According to GGA-PBEsol, a (10-11)-oriented CoFe2Mn2 surface (R-3m) (8.4 Å film) (remark: doubtful) has an electronic DOS in a window of about ±0.2 eV centered on the Fermi energy of 1.329 states/eV per atom, an electron spin polarization in an energy window around EF of -19.03 % and a largest local magnetic moment (spin contribution) of 2.652 Bohr magnetons.
According to SCAN+rVV10, a (11-20)-oriented AlGaBa surface (P-6m2) (8.9 Å film) (remark: doubtful: it includes the strain energy of another functional's geometry) has a surface energy of 1.0 J/m2.
At the r²SCAN+SOC level, the point defect W_Ti (site 2 of 2) in SnTi4C2P (P-6m2) (1 in 16) (remark: doubtful: it includes the strain energy of another functional's geometry) shows a substitution energy E_sub of 1.7 eV.
According to HSE06, Zn4AgCa2Ge3 (P-4m2) has an electronic DOS in a window of about ±0.4 eV centered on the Fermi energy of 0.210 states/eV per atom.
At the r²SCAN level, a (100)-oriented CuAgMg4 surface (I422) (9.7 Å film) shows a vacuum work function of 3.5 eV.
At the r²SCAN level, CuIr2Mg3 (Cmmm) shows a lattice parameter a of 4.288 Å, a lattice constant b of 12.92 Å, a unit-cell parameter c of 3.197 Å, a calculated density of 9.770 g/cm3, a mean nearest-neighbour distance of 2.646 Å and a shortest nearest-neighbor distance of 2.614 Å.
According to GGA-PBEsol, a (11-20)-oriented Ag3Pt surface (R-3m) (7.0 Å film) has a surface energy of 1.5 J/m2.
According to r²SCAN, a (110)-oriented CrCs4Te4 surface (I-42m) (21.2 Å film) has a surface energy of 0.2 J/m2.
According to vdW-DF2, a (101)-oriented AlNb4B surface (P4/mcc) (3.9 Å film) (remark: doubtful: it includes the strain energy of another functional's geometry) has a surface energy of 2.0 J/m2.
At the WC level, a (110)-oriented PdCo5 surface (P4/mmm) (5.4 Å film) shows an electronic DOS in a window of about ±0.2 eV centered on the Fermi energy of 1.429 states/eV per atom, an electron spin polarization in an energy window around EF of -73.26 % and a largest local magnetic moment (spin contribution) of 1.931 Bohr magnetons.
According to HSE06, a (100)-oriented ordered HgSe0.5Te0.5 surface (P-4m2) (20.2 Å film) has a CBM depth below vacuum of 4.9 eV.
According to HSE06, the point defect Y_Sc (site 1 of 2) in Sc2MgGeO6 (R3) (1 in 14) has a lattice parameter a of 5.181 Å, a unit-cell parameter c of 13.70 Å, an average bond length at the dopant site (6 nearest neighbors) of 2.247 Å and a ΔV/V (per-atom volumes) of 0.412 %.
According to HSE06, a (100)-oriented o-FeLuO3 surface (5.5 Å film) has a calculated E_gap of 2.5 eV. Measurements on bulk FeLuO3 (orthorhombic perovskite, Pnma) find an optical gap of 2.06 eV (powder, UV-visible absorbance).
At the GGA-PBEsol level, NiMo3 (Pm-3n) shows an atomic volume of 14 Å³ per atom.
According to r²SCAN, a (110)-oriented Co4Mn surface (I4/m) (3.9 Å film) has a total magnetic moment per atom of 2.3 Bohr magnetons per atom.
At the SCAN+rVV10 level, the point defect Ta_Hf in ordered Hf0.5Zr0.5V2 (F-43m) (1 in 4) shows a substitution energy E_sub of -0.2 eV.